HSE06 hybrid DFT predicts that the point defect Ta_{Mo} in MoAl₂O₆ (#136) (1 in 4) has a ΔE_sub of -1.51 eV. TASK predicts that the point defect P_{O} (site 2 of 4) in Bi₂SrO₄ (#12) (1 in 16) has a net spin magnetisation per cell of 0.999 μ_B and a maximum local spin moment of 0.390 μ_B. r2SCAN meta-GGA gives SnZnZrMg (#2) an elastic Debye temperature θD of 365.8 K. HSE06 hybrid DFT gives the (10-10) surface of Pb3CdS2Se2 (R-3m) (6.0 Å film) a calculated Eg (direct) of 1.259 eV.